At the r2SCAN level, ZnAu$_2$O$_4$ in I4$_1$/amd, no. 141 shows a magnetic moment of 0.00 Bohr magnetons per atom.
At the HSE06 level, PrEu$_2$TaO$_6$ in P2$_1$/c, no. 14 (remark: 4f moments left out) shows a magnetic moment of 0.00 Bohr magnetons per atom.
According to PBEsol, DyMg$_2$Rh$_3$ in P$\bar{3}$m1, no. 164 (remark: 4f moments left out) has a magnetic moment of 0.00 Bohr magnetons per atom.
According to r2SCAN, FeCo4RuBe24Al4Si2 in P3m1 has a magnetic moment of 0.00 Bohr magnetons per atom.
At the r2SCAN level, B2 TiZn in Pm-3m shows a magnetic moment of 0.00 Bohr magnetons per atom.
According to r2SCAN, NbMnCo$_2$ in Fm$\bar{3}$m, no. 225 has a magnetic moment of 1.51 Bohr magnetons per atom.
According to HSE06, PbTi$_3$O$_7$ in R$\bar{3}$m, no. 166 has a magnetic moment of 0.00 Bohr magnetons per atom.
According to r2SCAN, AgAu$_3$Si$_4$P$_4$ in P6$_3$mc, no. 186 has a magnetic moment of 0.00 Bohr magnetons per atom.
According to HSE06+D3, Mg$_2$CdCl$_6$ in C2/m, no. 12 has a magnetic moment of 0.00 Bohr magnetons per atom.
According to r2SCAN, Sn3GeTe4 in R3m has a magnetic moment of 0.00 Bohr magnetons per atom.
At the r2SCAN+rVV10 level, LiAgTe in F$\bar{4}$3m, no. 216 shows a magnetic moment of 0.00 Bohr magnetons per atom.
According to r2SCAN+U, La4Ni2HfTiO12 in P-1 has a magnetic moment of 0.00 Bohr magnetons per atom.
Measurements on CrO2 (P42/mnm) find a saturation moment per atom of 0.69 μB (low-temperature saturation value). At the r2SCAN level, CrO$_2$ in Pnma, no. 62 shows a magnetic moment of 0.67 Bohr magnetons per atom.
At the r2SCAN+rVV10 level, Cu2Te in Fm-3m shows a magnetic moment of 0.00 Bohr magnetons per atom.
According to r2SCAN+D4, Y4HfN3Cl4 in R-3m has a magnetic moment of 0.00 Bohr magnetons per atom.
At the r2SCAN level, AgMnSe$_2$ in Cm, no. 8 shows a magnetic moment of 1.00 Bohr magnetons per atom.
At the r2SCAN+rVV10 level, Ba2MgBi2F2 in P4/nmm shows a magnetic moment of 0.00 Bohr magnetons per atom.
At the r2SCAN level, Mg$_3$TiVN$_5$ in P2$_1$, no. 4 shows a magnetic moment of 0.00 Bohr magnetons per atom.
At the HSE06 level, ordered Ge$_{0.0625}$Si$_{0.9375}$C in P$\bar{4}$2m, no. 111 shows a magnetic moment of 0.00 Bohr magnetons per atom.
According to r2SCAN+rVV10, TlIn$_4$ in I4/m, no. 87 has a magnetic moment of 0.00 Bohr magnetons per atom.
According to r2SCAN+rVV10, In$_2$AlAsSe$_3$ in P222$_1$, no. 17 has a magnetic moment of 0.00 Bohr magnetons per atom.
According to r2SCAN, YReC$_2$ in P6$_3$/mmc, no. 194 has a magnetic moment of 0.00 Bohr magnetons per atom.
At the r2SCAN level, Na$_5$Sr$_2$N in R$\bar{3}$m, no. 166 shows a magnetic moment of 0.00 Bohr magnetons per atom.
At the r2SCAN level, Li$_4$LuSc$_3$C$_2$O$_4$ in C2/m, no. 12 shows a magnetic moment of 0.00 Bohr magnetons per atom.